Simulation summary

Formula & Case & Theory & Remark & Result \\
\hline
β-Si₃N₄(0001) termination carrying 6.0 NH₂ + 6.0 NH per nm² & surface N atom (bonded to H and Si, and to B of the adsorbate; donating an H bond to N; level with the adsorbate-free surface's top heavy atom) beside the adsorbed product of the step N-H* + BCl3 → N-BCl2* + HCl, 0.67 nm⁻² coverage & PBEsol ΔSCF on r2SCAN+rVV10 geometries & its lab check passed, but had no case like this; the product may have lower forms & N 1s core-level binding energy (CLBE, from the surface's pre-adsorption vacuum level, aligned to one measured peak) 402.02 eV; XPS chemical shift of N 1s from the substrate component 1.47 eV \\
dried amorphous SiO₂ surface with strained, exposed Si and a free OH density of 1.4 nm⁻² & N atom (bonded to 3 C; one of 2 alike) of intact adsorbed 1,3-dimethylimidazol-2-ylidene, 0.69 nm⁻² coverage & r2SCAN ΔSCF on r2SCAN+rVV10 geometries & its lab check passed, but had no case like this; one small patch, and a learned potential made the glass; the surface is metastable, as it has a lower form & N 1s core-level binding energy (CLBE, from the surface's pre-adsorption vacuum level, aligned to one measured peak) 407.46 eV \\